First-principles data

1. gaseous WBr2, name: tungsten dibromide: binary-encounter-Bethe (BEB) theory on G0W0 levels//ωB97X-D3(BJ) (remark: not checked against measurements) total electron-impact ionization cross section at 8 eV 0.00229 Å², total electron-impact ionization cross section at 10 eV 0.374 Å², total electron-impact ionization cross section at 12 eV 1.39 Å², total electron-impact ionization cross section at 15 eV 4.22 Å², total electron-impact ionization cross section at 20 eV 7.97 Å², total electron-impact ionization cross section at 30 eV 12.2 Å²
2. gaseous ReBr, name: rhenium monobromide: binary-encounter-Bethe (BEB) theory on G0W0 levels//ωB97X-D3(BJ) (remark: not checked against measurements; a ground state's spin is unsure) total electron-impact ionization cross section at 8 eV 0.0202 Å², total electron-impact ionization cross section at 10 eV 0.367 Å², total electron-impact ionization cross section at 12 eV 1.33 Å², total electron-impact ionization cross section at 15 eV 3.41 Å², total electron-impact ionization cross section at 20 eV 6.07 Å², total electron-impact ionization cross section at 30 eV 9.01 Å²
3. gaseous MoCp2Me2, name: bis(cyclopentadienyl)dimethylmolybdenum: binary-encounter-Bethe (BEB) theory on G0W0 levels//ωB97X-D3(BJ) (remark: not checked against measurements) total electron-impact ionization cross section at 8 eV 0.670 Å², total electron-impact ionization cross section at 10 eV 2.21 Å², total electron-impact ionization cross section at 12 eV 4.64 Å², total electron-impact ionization cross section at 15 eV 9.48 Å², total electron-impact ionization cross section at 20 eV 17.8 Å², total electron-impact ionization cross section at 30 eV 29.4 Å²
4. gaseous GaH(NMe3), name: hydrido(trimethylamine)gallium: binary-encounter-Bethe (BEB) theory on G0W0 levels//ωB97X-D3(BJ) (remark: not checked against measurements) total electron-impact ionization cross section at 8 eV 0.385 Å², total electron-impact ionization cross section at 10 eV 1.20 Å², total electron-impact ionization cross section at 12 eV 2.10 Å², total electron-impact ionization cross section at 15 eV 3.64 Å², total electron-impact ionization cross section at 20 eV 6.96 Å², total electron-impact ionization cross section at 30 eV 11.6 Å²
5. gaseous As(vinyl)2, name: divinylarsenic: binary-encounter-Bethe (BEB) theory on G0W0 levels//ωB97X-D3(BJ) (remark: not checked against measurements) total electron-impact ionization cross section at 8 eV 0.0725 Å², total electron-impact ionization cross section at 10 eV 0.431 Å², total electron-impact ionization cross section at 12 eV 1.43 Å², total electron-impact ionization cross section at 15 eV 3.37 Å², total electron-impact ionization cross section at 20 eV 6.66 Å², total electron-impact ionization cross section at 30 eV 11.2 Å²
6. gaseous NiH(iPr-amd), name: (N,N'-diisopropylacetamidinato)hydridonickel: binary-encounter-Bethe (BEB) theory on G0W0 levels//ωB97X-D3(BJ) (remark: not checked against measurements) total electron-impact ionization cross section at 8 eV 0.0261 Å², total electron-impact ionization cross section at 10 eV 0.468 Å², total electron-impact ionization cross section at 12 eV 1.32 Å², total electron-impact ionization cross section at 15 eV 3.92 Å², total electron-impact ionization cross section at 20 eV 9.92 Å², total electron-impact ionization cross section at 30 eV 19.1 Å²
7. gaseous RuMe3, name: trimethylruthenium: binary-encounter-Bethe (BEB) theory on Hartree-Fock orbitals with an ωB97M-V threshold (remark: not checked against measurements) total electron-impact ionization cross section at 8 eV 0.0687 Å², total electron-impact ionization cross section at 10 eV 0.463 Å², total electron-impact ionization cross section at 12 eV 1.15 Å², total electron-impact ionization cross section at 15 eV 2.78 Å²
8. gaseous PdMe2(PMe3), name: dimethyl(trimethylphosphine)palladium: binary-encounter-Bethe (BEB) theory on Hartree-Fock orbitals with an ωB97M-V threshold (remark: not checked against measurements) total electron-impact ionization cross section at 8 eV 0.117 Å², total electron-impact ionization cross section at 10 eV 0.713 Å², total electron-impact ionization cross section at 12 eV 1.62 Å², total electron-impact ionization cross section at 15 eV 3.88 Å², total electron-impact ionization cross section at 20 eV 9.13 Å², total electron-impact ionization cross section at 30 eV 16.7 Å²